DFT results

tetragonal BeCdSi2As4 [No. 82]
functional: SCAN
remark: doubtful: it includes the strain energy of another functional's geometry
ΔH_f: -0.2 eV atom⁻¹

tetragonal Pd6PTe2 [No. 107]
functional: LDA
average DOS within approximately ±0.2 eV of the Fermi level: 0.625 states/eV per atom

monoclinic SrPb5Te6 (strontium lead telluride) [No. 12]
functional: PET-OMat-S (machine-learned potential)
cell volume per atom: 36 Å3/atom

orthorhombic Au3SbO6 [No. 65]
functional: r²SCAN
average DOS within approximately ±0.2 eV of the Fermi level: 0.340 states/eV per atom

tetragonal Ru-Ni-Al compound Ru2NiAl3 [No. 123]
functional: GGA-PBEsol
ΔH_f: -0.7 eV atom⁻¹

orthorhombic Mn3B4 (manganese boride) [No. 71], -1% (010) biaxial strain
functional: PBEsol+DMFT
largest screened d-shell local moment in the paramagnetic phase: 1.112 Bohr magnetons
maximum instantaneous local moment of a d shell: 2.140 Bohr magnetons
mass enhancement factor: 2.743

Au6In5Bi [R32], +4.5% uniaxial strain along [1-100]
functional: HSE
cell volume per atom: 23 Å3/atom

rhombohedral Co-Au-Ag-In compound CoAu2AgIn2 [No. 160]
functional: HSE
average DOS within approximately ±0.2 eV of the Fermi level: 0.373 states/eV per atom
spin polarisation near the Fermi level: -2.73 %
maximum local spin moment: 2.097 Bohr magnetons